Calculated properties

r2SCAN+rVV10 with HSE06 band edges predicts that Mo$_\text{i}$ in Ge$_4$SeS$_3$ in P-1 (ordered phase of the alloy) (remark: a lower state may be missing) has an E$_{ZPL}$ (hole capture, initial charge +1) of 0.95 eV.

DD-RSH-CAM predicts that Li$_\text{i}$ in hafnium zirconate in Cmmm (remark: the carriers may be the host's own; a lower state may be missing; this method missed its lab check on levels) has an E$_{ZPL}$ (hole capture, initial charge 0) of 5.95 eV, a relaxation energy for hole capture in charge state 0 of 1.08 eV, a mean phonon energy E$_{ph}$ for capture of a hole by the 0 charge state of 79 meV, a S (Huang–Rhys, lower bound) for h⁺ capture at q = 0 of 13.6, a classical nonradiative hole-trapping barrier (defect charge 0 before capture) of 5.50 eV and an emission peak energy for radiative hole capture in charge state 0 of 4.87 eV.

r2SCAN with HSE06 band edges gives Ba on Ga's site in zinc-blende GaP in F-43m (remark: this method missed its lab check on levels) a zero-phonon line for electron capture in charge state 0 of 1.14 eV, a relaxation energy for electron capture in charge state 0 of 0.27 eV, an average phonon energy ⟨ħω⟩ for electron trapping at a defect of charge 0 of 33 meV, a lower bound on the Huang–Rhys factor S for electron capture in charge state 0 of 8.0, a classical CC-diagram barrier to nonradiative electron trapping by a defect of charge 0 of 0.71 eV and a spectral width of the emission at T = 300 K (e⁻ capture, initial q = 0) of 0.30 eV.

DD-RSH-CAM gives Bi incorporated on the Al sublattice in α-aluminum fluoride in R3̄c, no. 167 a zero-phonon line for electron capture in charge state +1 of 9.95 eV, a relaxation energy for electron capture in charge state +1 of 2.10 eV, an average phonon energy ⟨ħω⟩ for electron trapping at a defect of charge +1 of 89 meV, a lower bound on the Huang–Rhys factor S for electron capture in charge state +1 of 23.5, a classical CC-diagram barrier to nonradiative electron trapping by a defect of charge +1 of 7.32 eV and an E$_{em}$ (radiative e⁻ capture, initial charge +1) of 7.84 eV.

r2SCAN with HSE06 band edges gives Mn$_\text{Ta}$ in orthorhombic tritantalum pentanitride (Wyckoff position 8f, coordinated by 6 N at 2.09 Å on average) (remark: a lower state may be missing; this method missed its lab check on levels) an E$_{ZPL}$ (hole capture, initial charge -2) of 1.78 eV, a relaxation energy for hole capture in charge state -2 of 0.58 eV, a mean phonon energy E$_{ph}$ for capture of a hole by the -2 charge state of 60 meV, a S (Huang–Rhys, lower bound) for h⁺ capture at q = -2 of 9.7, a classical nonradiative hole-trapping barrier (defect charge -2 before capture) of 0.61 eV and an emission FWHM at 300 K for hole capture in charge state -2 of 0.49 eV.

r2SCAN with HSE06 band edges gives Cl$_\text{i}$ in luzonite-type Ga$_3$AlAs$_4$ (ordered phase of the alloy) (remark: a lower state may be missing) a zero-phonon line for electron capture in charge state 0 of 0.94 eV and a relaxation energy for electron capture in charge state 0 of 1.13 eV.

r2SCAN with HSE06 band edges gives Cu on Si's site in Si2CN4 in Aea2 (remark: this method missed its lab check on levels) a zero-phonon line for electron capture in charge state -1 of 3.13 eV, a relaxation energy for electron capture in charge state -1 of 0.60 eV, an average phonon energy ⟨ħω⟩ for electron trapping at a defect of charge -1 of 106 meV, a classical CC-diagram barrier to nonradiative electron trapping by a defect of charge -1 of 2.66 eV and a spectral width of the emission at T = 300 K (e⁻ capture, initial q = -1) of 0.60 eV.

r2SCAN with HSE06 band edges predicts that Bi$_\text{Ge}$ in rutile germanium(IV) oxide in P4$_2$/mnm (remark: this method missed its lab check on levels) has an E$_{ZPL}$ (hole capture, initial charge 0) of 2.74 eV, a relaxation energy for hole capture in charge state 0 of 1.01 eV, a mean phonon energy E$_{ph}$ for capture of a hole by the 0 charge state of 85 meV, a S (Huang–Rhys, lower bound) for h⁺ capture at q = 0 of 11.8, a classical nonradiative hole-trapping barrier (defect charge 0 before capture) of 0.75 eV and an emission FWHM at 300 K for hole capture in charge state 0 of 0.71 eV.

r2SCAN with HSE06 band edges gives Pd$_\text{i}$ in zinc blende cadmium monosulfide (remark: a lower state may be missing) a zero-phonon line for electron capture in charge state +1 of 1.15 eV, a relaxation energy for electron capture in charge state +1 of 0.35 eV, an average phonon energy ⟨ħω⟩ for electron trapping at a defect of charge +1 of 26 meV, a lower bound on the Huang–Rhys factor S for electron capture in charge state +1 of 13.6, a classical CC-diagram barrier to nonradiative electron trapping by a defect of charge +1 of 0.46 eV and a spectral width of the emission at T = 300 K (e⁻ capture, initial q = +1) of 0.33 eV.

HSE06 gives a Bi substitutional on Al in cubic ordered Ga₀.₈₇₅Al₀.₁₂₅As in F4̄3m (alloy with an ordered atomic arrangement) an E$_{ZPL}$ (hole capture, initial charge 0) of 0.92 eV, a relaxation energy for hole capture in charge state 0 of 0.16 eV, a mean phonon energy E$_{ph}$ for capture of a hole by the 0 charge state of 22 meV, a S (Huang–Rhys, lower bound) for h⁺ capture at q = 0 of 7.2, a classical nonradiative hole-trapping barrier (defect charge 0 before capture) of 0.92 eV and an emission peak energy for radiative hole capture in charge state 0 of 0.76 eV.

r2SCAN+rVV10 with HSE06 band edges gives As$_\text{i}$ in stibnite (diantimony trisulfide) (remark: a lower state may be missing) a zero-phonon line for electron capture in charge state 0 of 1.00 eV and a relaxation energy for electron capture in charge state 0 of 0.67 eV.

DD-RSH-CAM gives As on In's site in InAlP2 in P-4m2 an E$_{ZPL}$ (hole capture, initial charge 0) of 1.19 eV, a relaxation energy for hole capture in charge state 0 of 0.22 eV, a mean phonon energy E$_{ph}$ for capture of a hole by the 0 charge state of 38 meV, a S (Huang–Rhys, lower bound) for h⁺ capture at q = 0 of 5.7, a classical nonradiative hole-trapping barrier (defect charge 0 before capture) of 1.11 eV and an emission peak energy for radiative hole capture in charge state 0 of 0.98 eV.

r2SCAN with HSE06 band edges predicts that Cd on Al's site in ScAl7N8 in Cm (an ordered alloy, on the 2a site with 4 N neighbours at a mean 1.91 Å) (remark: this method missed its lab check on levels) has a zero-phonon line for electron capture in charge state 0 of 4.15 eV, a relaxation energy for electron capture in charge state 0 of 0.47 eV, an average phonon energy ⟨ħω⟩ for electron trapping at a defect of charge 0 of 76 meV, a lower bound on the Huang–Rhys factor S for electron capture in charge state 0 of 6.2, a classical CC-diagram barrier to nonradiative electron trapping by a defect of charge 0 of 7.23 eV and a spectral width of the emission at T = 300 K (e⁻ capture, initial q = 0) of 0.47 eV.

DD-RSH-CAM gives Co$_\text{i}$ in C-type yttrium sesquioxide (remark: a lower state may be missing; this method missed its lab check on levels) an E$_{ZPL}$ (hole capture, initial charge +1) of 4.89 eV, a relaxation energy for hole capture in charge state +1 of 1.36 eV, an emission peak energy for radiative hole capture in charge state +1 of 3.53 eV and an emission FWHM at 300 K for hole capture in charge state +1 of 0.73 eV.

r2SCAN with HSE06 band edges gives Au$_\text{Al}$ in YAl$_3$N$_4$ in Cm (atomically ordered alloy, substitution at the 2a Wyckoff site, 4 neighbouring N atoms, average site–N distance 1.96 Å) a zero-phonon line for electron capture in charge state -1 of 2.02 eV, a relaxation energy for electron capture in charge state -1 of 0.72 eV, an average phonon energy ⟨ħω⟩ for electron trapping at a defect of charge -1 of 50 meV, a classical CC-diagram barrier to nonradiative electron trapping by a defect of charge -1 of 0.59 eV and a spectral width of the emission at T = 300 K (e⁻ capture, initial q = -1) of 0.52 eV.

DD-RSH-CAM predicts that Pd on Ge's site in cristobalite-like GeSe2 in I-42d has an E$_{ZPL}$ (hole capture, initial charge -2) of 1.74 eV, a relaxation energy for hole capture in charge state -2 of 0.37 eV, a mean phonon energy E$_{ph}$ for capture of a hole by the -2 charge state of 18 meV, a S (Huang–Rhys, lower bound) for h⁺ capture at q = -2 of 20.5, a classical nonradiative hole-trapping barrier (defect charge -2 before capture) of 1.29 eV and an emission peak energy for radiative hole capture in charge state -2 of 1.38 eV.

DD-RSH-CAM gives Fe$_\text{Ti}$ in rhombohedral barium metatitanate (remark: this method missed its lab check on levels) an E$_{ZPL}$ (hole capture, initial charge -2) of 3.66 eV, a relaxation energy for hole capture in charge state -2 of 1.13 eV, a mean phonon energy E$_{ph}$ for capture of a hole by the -2 charge state of 82 meV, a S (Huang–Rhys, lower bound) for h⁺ capture at q = -2 of 13.8, a classical nonradiative hole-trapping barrier (defect charge -2 before capture) of 1.42 eV and an emission peak energy for radiative hole capture in charge state -2 of 2.53 eV.

r2SCAN with HSE06 band edges gives Pt$_\text{i}$ in magnesium aluminium oxide spinel (remark: a lower state may be missing) a zero-phonon line for electron capture in charge state +1 of 3.68 eV, a relaxation energy for electron capture in charge state +1 of 1.13 eV, an average phonon energy ⟨ħω⟩ for electron trapping at a defect of charge +1 of 81 meV, a lower bound on the Huang–Rhys factor S for electron capture in charge state +1 of 14.0, a classical CC-diagram barrier to nonradiative electron trapping by a defect of charge +1 of 1.44 eV and a spectral width of the emission at T = 300 K (e⁻ capture, initial q = +1) of 0.74 eV.

HSE06 predicts that Ru$_\text{i}$ in Bi$_3$SbTe$_6$ in R-3m (ordered phase of the alloy) (remark: a lower state may be missing; a charge may not be stable; this method missed its lab check on levels) has an E$_{ZPL}$ (hole capture, initial charge +1) of 0.43 eV, a relaxation energy for hole capture in charge state +1 of 0.13 eV, an emission peak energy for radiative hole capture in charge state +1 of 0.30 eV and an emission FWHM at 300 K for hole capture in charge state +1 of 0.19 eV.

r2SCAN+rVV10 with HSE06 band edges gives Pd$_\text{i}$ in Al$_2$SbAs in P-4m2 (ordered phase of the alloy) (remark: a lower state may be missing) a zero-phonon line for electron capture in charge state +1 of 0.95 eV.

DD-RSH-CAM predicts that Ag$_\text{i}$ in cubic diamond (carbon) (remark: a lower state may be missing; not converged with the cell's size; this method missed its lab check on levels) has an E$_{ZPL}$ (hole capture, initial charge -1) of 3.05 eV, a relaxation energy for hole capture in charge state -1 of 0.19 eV, a mean phonon energy E$_{ph}$ for capture of a hole by the -1 charge state of 78 meV, a S (Huang–Rhys, lower bound) for h⁺ capture at q = -1 of 2.4, a classical nonradiative hole-trapping barrier (defect charge -1 before capture) of 10.99 eV and an emission peak energy for radiative hole capture in charge state -1 of 2.86 eV.

HSE06 gives interstitial Ni in MgZnO2 in Pmc21 (an ordered alloy) (remark: a lower state may be missing; this method missed its lab check on levels) an E$_{ZPL}$ (hole capture, initial charge +1) of 2.60 eV, a relaxation energy for hole capture in charge state +1 of 2.04 eV, a mean phonon energy E$_{ph}$ for capture of a hole by the +1 charge state of 39 meV, a S (Huang–Rhys, lower bound) for h⁺ capture at q = +1 of 52.2 and a classical nonradiative hole-trapping barrier (defect charge +1 before capture) of 0.04 eV.

r2SCAN with HSE06 band edges + a polaron self-interaction correction predicts that K$_\text{B}$ in Al$_7$BN$_8$ in Cm (ordered phase of the alloy) (remark: not converged with the cell's size) has a zero-phonon line for electron capture in charge state -1 of 3.32 eV, a relaxation energy for electron capture in charge state -1 of 0.78 eV, an average phonon energy ⟨ħω⟩ for electron trapping at a defect of charge -1 of 82 meV, a lower bound on the Huang–Rhys factor S for electron capture in charge state -1 of 9.5, a classical CC-diagram barrier to nonradiative electron trapping by a defect of charge -1 of 2.06 eV and a spectral width of the emission at T = 300 K (e⁻ capture, initial q = -1) of 0.62 eV.

DD-RSH-CAM gives Cr$_\text{i}$ in fluorite calcium difluoride (remark: a lower state may be missing; this method missed its lab check on levels) a zero-phonon line for electron capture in charge state +3 of 7.30 eV, a relaxation energy for electron capture in charge state +3 of 3.07 eV, an average phonon energy ⟨ħω⟩ for electron trapping at a defect of charge +3 of 58 meV, a lower bound on the Huang–Rhys factor S for electron capture in charge state +3 of 52.8, a classical CC-diagram barrier to nonradiative electron trapping by a defect of charge +3 of 1.46 eV and an E$_{em}$ (radiative e⁻ capture, initial charge +3) of 4.23 eV.

r2SCAN with HSE06 band edges + a polaron self-interaction correction predicts that Li$_\text{Al}$ in YAG (yttrium aluminium garnet) (Wyckoff position 24d, coordinated by 4 O at an average distance of 1.77 Å) has a zero-phonon line for electron capture in charge state -1 of 4.11 eV, a relaxation energy for electron capture in charge state -1 of 1.31 eV, an average phonon energy ⟨ħω⟩ for electron trapping at a defect of charge -1 of 62 meV, a lower bound on the Huang–Rhys factor S for electron capture in charge state -1 of 21.1, a classical CC-diagram barrier to nonradiative electron trapping by a defect of charge -1 of 1.50 eV and a spectral width of the emission at T = 300 K (e⁻ capture, initial q = -1) of 0.73 eV.

DD-RSH-CAM predicts that interstitial Ru in cubic La2O3 in Ia-3 (remark: a lower state may be missing; this method missed its lab check on levels) has a zero-phonon line for electron capture in charge state +3 of 3.41 eV, a relaxation energy for electron capture in charge state +3 of 1.09 eV, an average phonon energy ⟨ħω⟩ for electron trapping at a defect of charge +3 of 55 meV, a lower bound on the Huang–Rhys factor S for electron capture in charge state +3 of 20.0, a classical CC-diagram barrier to nonradiative electron trapping by a defect of charge +3 of 1.23 eV and an E$_{em}$ (radiative e⁻ capture, initial charge +3) of 2.32 eV.

r2SCAN+rVV10 with HSE06 band edges gives P$_\text{Al}$ in Al$_4$Sb$_3$As in P-43m (ordered phase of the alloy) a zero-phonon line for electron capture in charge state +1 of 0.73 eV, a relaxation energy for electron capture in charge state +1 of 0.17 eV, an average phonon energy ⟨ħω⟩ for electron trapping at a defect of charge +1 of 23 meV, a lower bound on the Huang–Rhys factor S for electron capture in charge state +1 of 7.1, a classical CC-diagram barrier to nonradiative electron trapping by a defect of charge +1 of 0.48 eV and a spectral width of the emission at T = 300 K (e⁻ capture, initial q = +1) of 0.22 eV.

DD-RSH-CAM gives Er$_\text{Al}$ in GaAl$_7$N$_8$ in Cm (atomically ordered alloy, substitution at the 2a Wyckoff site, 4 neighbouring N atoms, average site–N distance 1.90 Å) a zero-phonon line for electron capture in charge state +1 of 5.28 eV, a relaxation energy for electron capture in charge state +1 of 0.77 eV, an average phonon energy ⟨ħω⟩ for electron trapping at a defect of charge +1 of 69 meV, a lower bound on the Huang–Rhys factor S for electron capture in charge state +1 of 11.1, a classical CC-diagram barrier to nonradiative electron trapping by a defect of charge +1 of 6.66 eV and an E$_{em}$ (radiative e⁻ capture, initial charge +1) of 4.52 eV.

r2SCAN with HSE06 band edges gives Sb$_\text{Si}$ in zirconium(IV) silicate in I4$_1$/amd (remark: a charge may not be stable; this method missed its lab check on levels) an E$_{ZPL}$ (hole capture, initial charge 0) of 3.69 eV, a relaxation energy for hole capture in charge state 0 of 1.54 eV, a mean phonon energy E$_{ph}$ for capture of a hole by the 0 charge state of 54 meV, a S (Huang–Rhys, lower bound) for h⁺ capture at q = 0 of 28.4, a classical nonradiative hole-trapping barrier (defect charge 0 before capture) of 0.75 eV and an emission FWHM at 300 K for hole capture in charge state 0 of 0.77 eV.

HSE06 gives Ni$_\text{Sn}$ in ordered inverse spinel dizinc stannate in P4$_1$22 (remark: this method missed its lab check on levels) an E$_{ZPL}$ (hole capture, initial charge -1) of 1.70 eV, a relaxation energy for hole capture in charge state -1 of 1.03 eV, a mean phonon energy E$_{ph}$ for capture of a hole by the -1 charge state of 54 meV, a S (Huang–Rhys, lower bound) for h⁺ capture at q = -1 of 19.0, a classical nonradiative hole-trapping barrier (defect charge -1 before capture) of 0.11 eV and an emission peak energy for radiative hole capture in charge state -1 of 0.67 eV.

DD-RSH-CAM predicts that Na$_\text{Sn}$ in cassiterite (tin(IV) oxide) has an E$_{ZPL}$ (hole capture, initial charge -1) of 2.27 eV, a relaxation energy for hole capture in charge state -1 of 1.23 eV, a mean phonon energy E$_{ph}$ for capture of a hole by the -1 charge state of 62 meV, a S (Huang–Rhys, lower bound) for h⁺ capture at q = -1 of 19.7, a classical nonradiative hole-trapping barrier (defect charge -1 before capture) of 0.22 eV and an emission peak energy for radiative hole capture in charge state -1 of 1.04 eV.

HSE06 predicts that Pd$_\text{i}$ in InAl$_3$P$_4$ in P-43m (ordered phase of the alloy) (remark: a lower state may be missing; this method missed its lab check on levels) has a zero-phonon line for electron capture in charge state +1 of 2.25 eV, a relaxation energy for electron capture in charge state +1 of 0.26 eV, an average phonon energy ⟨ħω⟩ for electron trapping at a defect of charge +1 of 33 meV, a lower bound on the Huang–Rhys factor S for electron capture in charge state +1 of 7.9, a classical CC-diagram barrier to nonradiative electron trapping by a defect of charge +1 of 3.82 eV and an E$_{em}$ (radiative e⁻ capture, initial charge +1) of 1.99 eV.